[MS2] Cs₂K₂CdAsP (space group #160) (remark: doubtful: it includes the strain energy of another functional's geometry): formation energy referenced to the R-3m phases of Cs₂K₂CdP₂ and Cs₂K₂CdAs₂ = 0.811 meV per atom